First-principles data

1. amorphous In-Ga-Zn oxide (In:Ga:Zn = 4:2:3), Zn atom (neighbours O at 1.94, 1.94 and 2.06 Å; H at 1.58 Å; nearest metal Zn at 2.87 Å; 1.58 Å from the defect) at interstitial H (charge -1; as H on metal; nearest metals Zn at 1.6 Å, In at 2.0 Å, Zn at 2.7 Å, Zn at 2.8 Å and Zn at 3.1 Å): LAK ΔSCF on r2SCAN geometries (remark: not checked against measurements; a learned potential made the glass; usually not the lowest form at this charge; includes a lasting rearrangement of the glass; without the cell's charged background, about 0.2 eV higher per unit of positive charge) core-level Zn 2p binding-energy shift (relative to its element's mean in the defect-free film) 0.07 eV
2. amorphous In-Ga-Zn oxide (In:Ga:Zn = 1:1:2), Zn atom (neighbours O at 1.89, 1.91, 1.98 and 2.38 Å; nearest metal Ga at 2.79 Å; 2.49 Å from the defect) at an O vacancy (charge +2; the missing O was bonded to 4 Zn; nearest metals Zn at 2.2 Å, Zn at 2.5 Å, Zn at 2.6 Å, Ga at 3.3 Å and Ga at 3.6 Å): r2SCAN ΔSCF (remark: not checked against measurements; a learned potential made the glass; without the cell's charged background, about 0.2 eV higher per unit of positive charge) core-level Zn 2p binding-energy shift (relative to its element's mean in the defect-free film) 0.96 eV
3. amorphous phase of In-Ga-Zn-O with 2:1:2 cation stoichiometry, Zn atom (neighbours O at 1.93, 1.94 and 1.97 Å; H at 1.63 Å; nearest metal Zn at 3.06 Å; 1.63 Å from the defect) at interstitial H (charge -1; as H on metal; nearest metals Zn at 1.6 Å, In at 1.9 Å, Ga at 3.4 Å, Zn at 3.5 Å and Zn at 3.5 Å): LAK ΔSCF on r2SCAN geometries (remark: not checked against measurements; a learned potential made the glass; usually not the lowest form at this charge; without the cell's charged background, about 0.2 eV higher per unit of positive charge) core-level Zn 2p binding-energy shift (relative to its element's mean in the defect-free film) 0.24 eV
4. indium zinc oxide (amorphous, 1 In per 3 Zn), Zn atom (neighbours O at 1.98, 1.99 and 2.08 Å; H at 1.58 Å; nearest metal Zn at 3.00 Å; 1.58 Å from the defect) at an O vacancy holding one H (charge -1; as H on metal; the missing O was bonded to 2 In and 2 Zn; nearest metals Zn at 2.1 Å, In at 2.2 Å, In at 2.3 Å, Zn at 2.8 Å and Zn at 3.0 Å): HSE06 ΔSCF on r2SCAN geometries (remark: not checked against measurements; a learned potential made the glass; it may ionize in a larger cell; metals trap two of the electrons, and in HSE06 such forms are almost never as stable as charge +1; without the cell's charged background, about 0.2 eV higher per unit of positive charge) core-level Zn 2p binding-energy shift (relative to its element's mean in the defect-free film) 0.03 eV
5. gallium zinc oxide (amorphous, 1 Ga per 1 Zn), Zn atom (with a share of the trapped electrons; neighbours O at 1.97, 2.11 and 2.30 Å; nearest metal Ga at 2.44 Å; 2.33 Å from the defect) at interstitial H (charge -1; as a hydroxyl; nearest metals Zn at 2.2 Å, Zn at 2.3 Å, Ga at 2.4 Å, Ga at 2.5 Å and Zn at 2.6 Å): r2SCAN ΔSCF (remark: not checked against measurements; a learned potential made the glass; metals trap two of the electrons; includes a lasting rearrangement of the glass; without the cell's charged background, about 0.2 eV higher per unit of positive charge) core-level Zn 2p binding-energy shift (relative to its element's mean in the defect-free film) 0.68 eV
6. amorphous Ga-Zn oxide (Ga:Zn = 1:5), Zn atom (neighbours O at 1.92, 2.00, 2.14 and 2.41 Å; H at 1.61 Å; nearest metal Zn at 2.92 Å; 1.61 Å from the defect) at interstitial H (charge -1; as H on metal; nearest metals Zn at 1.6 Å, Zn at 1.6 Å, Zn at 2.8 Å, Zn at 2.9 Å and Zn at 3.2 Å): LAK ΔSCF on r2SCAN geometries (remark: not checked against measurements; a learned potential made the glass; usually not the lowest form at this charge; includes a lasting rearrangement of the glass; without the cell's charged background, about 0.2 eV higher per unit of positive charge) core-level Zn 2p binding-energy shift (relative to its element's mean in the defect-free film) -0.26 eV
7. amorphous phase of In-Ga-Zn-O with 2:1:3 cation stoichiometry, Zn atom (neighbours O at 1.81, 1.86 and 2.01 Å; nearest metal In at 2.82 Å; 2.73 Å from the defect) at an O vacancy (charge +2; the missing O was bonded to 1 Ga and 2 Zn; nearest metals Zn at 2.0 Å, Ga at 2.4 Å, Zn at 2.7 Å, Zn at 2.8 Å and Ga at 3.3 Å): r2SCAN ΔSCF (remark: not checked against measurements; a learned potential made the glass; includes a lasting rearrangement of the glass; without the cell's charged background, about 0.2 eV higher per unit of positive charge) core-level Zn 2p binding-energy shift (relative to its element's mean in the defect-free film) 0.49 eV
8. amorphous In-Ga-Zn oxide (In:Ga:Zn = 1:3:2), Zn atom (with a share of the trapped electrons; neighbours O at 1.97, 2.04 and 2.13 Å; nearest metal In at 2.57 Å; 2.4 Å from the defect) at interstitial H (charge -1; as a hydroxyl; nearest metals Zn at 2.4 Å, Zn at 2.4 Å, Zn at 2.4 Å, Ga at 2.6 Å and In at 2.7 Å): r2SCAN ΔSCF (remark: not checked against measurements; a learned potential made the glass; metals trap two of the electrons, and in HSE06 such forms are almost never as stable as charge +1; includes a lasting rearrangement of the glass; without the cell's charged background, about 0.2 eV higher per unit of positive charge) core-level Zn 2p binding-energy shift (relative to its element's mean in the defect-free film) -0.41 eV